Computed values

LaRhIr2Ga2 in Cmmm was studied in DFT-PBEsol, where its ω$_{log}$ equals 9.0 meV, its defect-free London length λ$_L$ equals 50 nm, its clean-limit coherence length equals 89 nm, its superconducting gap variation over the Fermi surface equals 95 %, its electron–phonon coupling constant times mean square phonon energy equals 120 meV² and its defect-free depairing current density j$_{dp}$ equals 46 MA/cm². In2(BH4)Br in R3m was studied in DFT (r2SCAN), where its net magnetic moment μ equals 0.00 Bohr magnetons per atom. bismuth uranate in P$\bar{3}$m1 was studied in DFT (r2SCAN), where its calculated minimum direct energy gap equals 2.02 eV. Within DFT (r2SCAN), the cesium sodium lithium sulfide Cs$_2$NaLi$_5$S$_4$ in Cm is found to have a density ρ of 2.68 g/cm^3, a signed distance to the hull of all other phases (positive above) of 39 meV/atom and a cohesive energy of 3.23 eV atom⁻¹. Within a calculation of effective masses (r2SCAN on HSE06's structure, without spin-orbit coupling), Li5Al3Si2P2 in P42/nmc is found to have a hole effective mass in the lightest direction of 0.34 m_0, a hole effective mass in the heaviest direction of 1.34 m_0, a splitting between the top two valence bands at the VBM of 0.00 eV, a minimum energy separation to the next conduction band for states near the CBM of 0.00 eV, a closest approach in energy of the top valence band to the next lower band around the VBM of 0.00 eV and a magnitude of the exchange splitting of the conduction band edge of 0.00 eV. K$_2$CdSiTe$_4$ in I$\bar{4}$2m was studied in r2SCAN with spin-orbit coupling, where its signed inversion gap at the r2SCAN level (positive if normal, negative if inverted) equals 1.41 eV. Within r2SCAN+D4, GeSiS$_4$ in P$\bar{4}$2c is found to have a net magnetic moment μ of 0.00 Bohr magnetons per atom. Hg3O in C2/m (no spin) was studied in r2SCAN+rVV10, where its ΔE$_f$ equals -0.17 eV atom⁻¹. Within DFT (r2SCAN), the sodium magnesium niobium oxide NaMgNbO$_4$ in P3 is found to have a density ρ of 4.18 g/cm^3 and a cohesive energy of 5.70 eV atom⁻¹. double perovskite calcium orthotellurate was studied in DFT (r2SCAN), where its cell volume per atom equals 13.0 Å3/atom. Sr$_2$AlSiC$_6$ in P$\bar{6}$m2 (wavelength: 532, thickness: 10) was studied in DFT-PBEsol, where its lowest plasma energy ħω_p over all polarisations equals 1.95 eV, its optical reflectivity at a wavelength of 532 nm equals 30 %, its LSPR quality factor −ε′/ε″ (λ = 532 nm) equals 0.00, its CIELAB lightness equals 64, its a* (CIE 1976 L*a*b*) equals 8 and its b* equals -13. CCl4 in I-43m was studied in r2SCAN+D4, where its net magnetic moment μ equals 0.00 Bohr magnetons per atom. Within hybrid DFT (HSE06), the rhodium niobium oxide RhNbO$_4$ in I4$_1$md is found to have a calculated band-gap energy of 2.52 eV. Within HSE06, of the electrons alone, at long wavelengths, the calcium thorium arsenide CaThAs$_2$ in R$\bar{3}$m is found to have a birefringence of 0.316 and a refraction index of 3.390. Cd(HCO$_2$)(OH) in Pmn2$_1$ was studied in DFT (r2SCAN), where its cell volume per atom equals 10.4 Å3/atom. the cesium copper tin sulfide Cs$_2$Cu$_2$SnS$_4$ in Fddd was studied in DFT (r2SCAN), where its off-diagonal share of κ$_{lat}$ at 300 K with the r2SCAN meta-GGA equals 23 %, its mean fractional phonon linewidth ⟨Γ/ω⟩ at T = 300 K from r²SCAN equals 5.2 %, its largest eigenvalue of κ$_{lat}$ (r2SCAN, phonon BTE, T = 300 K) equals 0.80 W m-1 K-1, its phonon mean free path at 50% cumulative lattice thermal conductivity at 300 K (BTE, r2SCAN) equals 7.4 nm, its average LTC at 300 K excluding isotope scattering, from r2SCAN Boltzmann transport calculations equals 0.50 W m-1 K-1 and its τ$_{4ph}$⁻¹/τ$_{tot}$⁻¹ for heat-carrying modes (r2SCAN-BTE, T = 300 K) equals 15 %.